DFT results

Crystal  Space group  Functional  Mean distance from Bi to its 6 nearest neighbours [Å]  Mean distance from Sb to its 6 nearest neighbours [Å]
BiSbBr6  C2  PBE+D3(BJ)  2.885  2.829